compound, case, method, remark, result
gas-phase reaction SbH2(OiPr) → SbH2(OH) + propene, -, transition-state theory on PBE0-D3(BJ), not checked against measurements, log10[k∞(200 °C)/s⁻¹] -13.0; log10[k∞(300 °C)/s⁻¹] -8.3; log10[k∞(400 °C)/s⁻¹] -5.0
gas-phase reaction SiMe3(OtBu) → SiMe3 + OtBu, -, ωB97M-V//PBE0-D3(BJ), not checked against measurements, BDE_298 497.3 kJ/mol; Gibbs free energy of reaction at 298 K and 1 bar 442 kJ/mol; Gibbs free energy of reaction at 500 K and 1 bar 403 kJ/mol; Gibbs free energy of reaction at 700 K and 1 bar 364 kJ/mol
"RuCp2 adsorbed on fluorinated monoclinic HfO2(001), with 7.6 bridging F per nm²", "coverage 0.95 per nm², intact", RPA+rSE@PBEsol//r2SCAN+rVV10, "not checked against measurements; one of several forms of this termination; the surface is metastable, as it has a lower form", adsorbate binding energy Eb (more negative = stronger binding) -0.72 eV
the aqueous cleavage of the In-P bond of In(OH)2(H2O)-PH2 (a cluster model of InP) by H2SO4, "3 further explicit waters, etchant at 1 mol/L, its parts already together, a path on which the metal first binds the new group", ωB97M-V/SMD//B3LYP-D4, "this method missed its lab check; the metal has fewer neighbors than in many solids, so may react far more easily than its film; the metal may hold too few waters; ωB97M-V's barriers on metals are below measured ones", "gas-phase electronic term ΔE‡_gas of the Gibbs energy of activation at 25 °C 127.3 kJ/mol; ΔΔG‡_solv (continuum model, 25 °C) -20.7 kJ/mol; zero-point vibrational energy (ZPVE) contribution to the Gibbs energy of activation at 25 °C -18.7 kJ/mol; thermal enthalpy contribution to the Gibbs free energy of activation at 25 °C 1.2 kJ/mol; entropic barrier −TΔS‡ at 25 °C -6.4 kJ/mol"
"otherwise H-covered Si0.75Ge0.25(001)-2×1, strained to the lattice of Si (−1.0%)", "reaction Cl* + H* → HCl(g) (recombinative desorption) at neighbouring atoms of two dimers in one row (Ge-Cl and Ge-H), 2.36 nm² cell", rev-vdW-DF2//r2SCAN+rVV10, not checked against measurements; one random arrangement of the alloy, ΔE_rxn (separated products) 2.25 eV
bcc tungsten, antimony substitutional, RPBE, the same calculation in PBEsol missed its lab check, "defect relaxation volume 3.8 Å³; formation energy sensitivity to equibiaxial tensile strain in the (110) plane, ∂E_form/∂ε -83 meV/%; strain derivative of the defect formation energy under uniaxial tension along [100] -32 meV/%"
wurtzite-structure Al0.75Sc0.25N containing 2.08 at.% magnesium and 2.08 at.% silicon relative to total cations, "fully relaxed, single Al34Sc12SiMgN48 SQS", LDA, the same calculation in HSE06 missed its lab check, calculated band-gap energy (counting any defect levels) 3.39 eV
gas-phase reaction SiH2Br2 → SiH2Br + Br, -, ωB97M(2)//PBE0-D3(BJ), not checked against measurements, ΔrH(298 K) 387.2 kJ/mol
Cl-passivated 2×1 Si(100) surface with each dimer atom capped by a single Cl, "one impact of a neutral 15 eV Ar atom, incident along the normal, aimed at a point 0.1 Å from the highest atom, which is Cl, on a line that passes 0.10 Å from Cl 1.9 Å above the top and 0.67 Å from Si at the top, slab at 0 K, depths below the host's highest atom, negative above it", r2SCAN molecular dynamics, "one trajectory, not a mean", projectile's kinetic energy 1.3 fs into the simulation 15.01 eV; projectile's kinetic energy 8.9 fs into the simulation 14.95 eV; projectile's kinetic energy 16.6 fs into the simulation 14.02 eV; projectile's kinetic energy 25.1 fs into the simulation 8.12 eV; projectile's kinetic energy 29.6 fs into the simulation 3.34 eV; projectile's kinetic energy 62.1 fs into the simulation 0.40 eV
amorphous Si3N4 with surface densities of 4.3 NH2 and 4.3 NH per nm², "MoCl5 adsorbed on a full inhibitor layer of hexafluoroacetylacetone (enol) (bound by Hhfac + NH2* → C5HO2F6* + NH3; 1.7 per nm²), A = 1.16 nm² per cell", rev-vdW-DF2//r2SCAN+rVV10, not checked against measurements; one patch of a glass that a learned potential made; the slab has a lower form, "adsorption energy for molecular (undissociated) adsorption, negative if favorable -0.49 eV"
HF-assisted hydrolysis of the B–F bond of [B(OH)2F-F]⁻ in aqueous solution, "microsolvated by 3 additional H2O, c(etchant) = 1 mol/L, dissociative path", ωB97M-V/SMD//B3LYP-D4, this method missed its lab check, "gas-phase electronic term ΔE‡_gas of the Gibbs energy of activation at 25 °C -87.8 kJ/mol; ΔΔG‡_solv (continuum model, 25 °C) 80.9 kJ/mol; zero-point vibrational energy (ZPVE) contribution to the Gibbs energy of activation at 25 °C 12.5 kJ/mol; thermal enthalpy contribution to the Gibbs free energy of activation at 25 °C -3.8 kJ/mol; entropic barrier −TΔS‡ at 25 °C 59.3 kJ/mol"
"H-containing amorphous SiBCN (8 at.% H, simulated as Si28B24N54C8H10)", "reaction B-N + H2O → B-OH + H-N of one molecule with one B-N bond, a single typical 1.43 Å bond between the attacked B (bound to 3 N) and the leaving N (bound to 3 B, angles to the bond 111° and 123°)", PBE0-D3(BJ) on r2SCAN+rVV10 geometries, the same calculation in r2SCAN+rVV10 missed its lab check on reaction energies; the glass is a bond-switching model; this glass's gap and easiest reactions may be those of defects; the attacked bond doesn't fully break, "ΔrE relative to the infinitely separated molecule and glass, negative if exoergic 0.26 eV"
homoepitaxial Ru adatom on Ru(10-10), -, RPBE, the same calculation in r2SCAN+rVV10 missed its lab check on barriers; the program warned about an electronic state; functionals disagree on its spin; the slab's magnetism may be an artefact, exchange diffusion barrier with a surface atom 1.676 eV
bare Mo(110), "reaction MoCl5 → MoCl4* + Cl* at a full inhibitor layer of 1,2,4-triazole (bound by triazole → C2H3N3*; 2.6 per nm²), 1.54 nm² cell, gas at 10 Pa", transition-state theory on optB88-vdW//r2SCAN+rVV10, not checked against measurements; an upper limit; with estimated vibrations, "lg(r_net / s⁻¹) per site, competing pathways excluded, T = 250 °C 4.1; lg(r_net / s⁻¹) per site, competing pathways excluded, T = 400 °C 4.1; lg(r_net / s⁻¹) per site, competing pathways excluded, T = 550 °C 4.0"
3C-silicon carbide, "chromium dopant on a silicon site, 1×10^20 uncharged defects per cm³, each with 2 unpaired electrons", PBEsol (partly with r2SCAN force constants) + T-matrix and Boltzmann transport, "the same calculation in r2SCAN missed its lab check; leaves out scattering by the defect's spin or reorientation; from a small supercell, whose images affect the defect strongly", average defect scattering rate of 2 THz phonons from the force-constant difference alone 0.076 ns⁻¹; average defect scattering rate of 3 THz phonons from the force-constant difference alone 0.41 ns⁻¹; average defect scattering rate of 4 THz phonons from the force-constant difference alone 1.4 ns⁻¹; average defect scattering rate of 6 THz phonons from the force-constant difference alone 9.5 ns⁻¹; average defect scattering rate of 8 THz phonons from the force-constant difference alone 70 ns⁻¹; average defect scattering rate of 12 THz phonons from the force-constant difference alone 39 ns⁻¹
"methylated amorphous SiO2 as a model for SiOCH, with 2.8 Si–CH3 nm⁻² and 1.4 OH nm⁻²", "reaction O-H* + BuCCH → O-(BuCCH·H)* (BuCCH = 1-hexyne), A = 1.45 nm² per cell", HSE06-D3(BJ)//r2SCAN+rVV10, r2SCAN+rVV10 missed its lab check on barriers; one patch of a glass that a learned potential made; the slab may have a lower form, reaction barrier from the adsorbed state 2.19 eV; ΔE‡ relative to the separated reactants 1.32 eV